Computed values

MgS (No. 129)
functional: DFT-LDA
theoretical smallest direct gap: 2.509 eV

K2AuAs (No. 63)
functional: HSE06 hybrid DFT
transverse speed of sound in a polycrystal: 1.452 km/s
elastic Debye temperature: 155.1 K